First-principles data

Within r²SCAN+rVV10, a slab model of the monoclinic HfO2 (110) surface (P21/c, free-standing, 8 cation layers) (each surface carrying 2 added H2O per 38 Å²) (remark: not checked against measurements) is found to have a mean bond length in cation plane 1 from each surface, averaged over both sides of 2.106 angstrom, a mean bond length in cation plane 2 from each surface, averaged over both sides of 2.131 angstrom, a mean bond length in cation plane 3 from each surface, averaged over both sides of 2.122 angstrom and a mean bond length in cation plane 4 from each surface, averaged over both sides of 2.126 angstrom.

Within r²SCAN+rVV10, a free-standing (110) film of 8 cation layers cut from polar orthorhombic (Pca21) Hf0.5Zr0.5O2 (polar axis c, Hf and Zr in alternate planes, 2×1 cell, bare) (remark: not checked against measurements) is found to have a mean bond length in cation plane 1 from each surface, averaged over both sides of 2.068 angstrom, a mean bond length in cation plane 2 from each surface, averaged over both sides of 2.132 angstrom, a mean bond length in cation plane 3 from each surface, averaged over both sides of 2.135 angstrom and a mean bond length in cation plane 4 from each surface, averaged over both sides of 2.140 angstrom.

a free-standing (100) film of 5 cation layers cut from antipolar orthorhombic (Pbca) ZrO2 (indexed on a 10.1 × 5.3 × 5.1 Å cell, bare) was studied in r²SCAN+rVV10 (remark: not checked against measurements; it may have no barrier to the lower form; only metastable), where its bond length averaged over cation layer 1 counting inward from the surface with the higher vacuum level E_vac equals 2.087 angstrom, its bond length averaged over cation layer 2 counting inward from the surface with the higher vacuum level E_vac equals 2.145 angstrom, its bond length averaged over cation layer 3 counting inward from the surface with the higher vacuum level E_vac equals 2.134 angstrom, its bond length averaged over cation layer 4 counting inward from the surface with the higher vacuum level E_vac equals 2.142 angstrom and its bond length averaged over cation layer 5 counting inward from the surface with the higher vacuum level E_vac equals 2.077 angstrom.